First-principles data

When an O atom (bonded to 3 In and 1 Zn; to 2 In and 1 Zn without the defect; 3.75 Å from the defect) at an O vacancy holding one H (charge -1; as H on metal; the missing O was bonded to 1 Ga and 2 Zn; nearest metals Zn at 1.6 Å, Ga at 1.6 Å, Zn at 2.2 Å, Zn at 2.6 Å and In at 3.3 Å) in amorphous In-Ga-Zn oxide (In:Ga:Zn = 2:1:1) is calculated with r2SCAN (remark: not checked against measurements; a learned potential made the glass; the structure isn't a minimum in HSE06; it may ionize in a larger cell; metals trap two of the electrons, and in HSE06 such forms are almost never as stable as charge +1; without the cell's charged background, about 0.2 eV higher per unit of positive charge; with the core hole its sign may differ), the initial-state O 1s core-level binding energy shift relative to the O average in the defect-free film is -0.19 eV and the initial-state O 1s core-level binding energy shift relative to the same atom in the defect-free structure is -0.32 eV.

We ran rev-vdW-DF2//r²SCAN+rVV10 on the reaction [C2H5O]* + Hf(NMe2)4 → NMe2* + [C2H5O]Hf(NMe2)3 (Hf(NMe2)4 = tetrakis(dimethylamido)hafnium) at a full inhibitor layer of ethanol (bound by EtOH → C2H5O* + ½ H2; 5.4 per nm²) on bare Co(0001) (1.47 nm² cell) (remark: not checked against measurements) and found that its reaction energy from the separated reactants to the adsorbed products is -0.01 eV.

We ran r²SCAN-D4//ωB97X-D3(BJ) on the gas-phase ion-pair formation e⁻ + Si(OH)(OEt)2 → Si(OEt)2⁺ + OH⁻ + e⁻ (remark: not checked against measurements) and found that its thermochemical reaction threshold ΔE(0 K) is 9.94 eV.

We ran PBEsol on N-substituted O site in an a-HfO2 stack with TaN(001) electrodes on both sides and 4.8 more O per square nanometre (2.1 Å from the electrode's outer plane at interface 1, at a site bonded to 2 Hf + 1 Ta, 8.0×10¹³ per cm²) (remark: one site in one model; includes a wider rearrangement of the stack; only its sign was checked against measurements) and found that its ΔΦB,n (> 0 when the effective work function increases) is 0.05 eV.